First-principles data

According to r²SCAN+rVV10, MoIrSe4 (space group P1) has a stiffness coefficient c11 of 175 GPa, a stiffness coefficient c12 of 16.0 GPa, a stiffness coefficient c13 of 44.6 GPa, a stiffness coefficient c22 of 42.2 GPa, a stiffness coefficient c23 of 25.5 GPa and a stiffness coefficient c33 of 147 GPa.

According to DFT (r2SCAN), Rh6PtSn (space group C2/m) has a stiffness coefficient c46 of 1.8 GPa.